Within PBEsol, BaSrF2 (R-3m) is found to have a lowest optical phonon at the zone centre (negative if imaginary) of 72.15 cm⁻¹. BaPb2V6O18 (C2) (+4.5% shear strain between [001] and [010]) was studied in PET-OMAD-S+D3(BJ) (machine-learned potential), where its lowest optical phonon at the zone centre (negative if imaginary) equals 39.36 cm⁻¹. Within r2SCAN, Zr2RuSi2 (No. 71) (-1% [001] uniaxial strain) is found to have a lowest optical phonon at the zone centre (negative if imaginary) of 153.0 cm⁻¹. ZnCd2SSe2 (P3m1) was studied in PBEsol, where its lowest optical phonon at the zone centre (negative if imaginary) equals -51.12 cm⁻¹. ZrMoIr6 (No. 123) was studied in PET-MAD-S 1.6 (machine-learned potential), where its lowest optical phonon at the zone centre (negative if imaginary) equals 114.4 cm⁻¹. Within r2SCAN, Nb2Ir3 (No. 71) is found to have a lowest optical phonon at the zone centre (negative if imaginary) of 87.67 cm⁻¹. W2TiSi2C5 (No. 160) (+2% [0001] uniaxial strain) was studied in r2SCAN, where its lowest optical phonon at the zone centre (negative if imaginary) equals 50.61 cm⁻¹. ZrTaNiSi3 (No. 38) was studied in r2SCAN, where its lowest optical phonon at the zone centre (negative if imaginary) equals 126.8 cm⁻¹.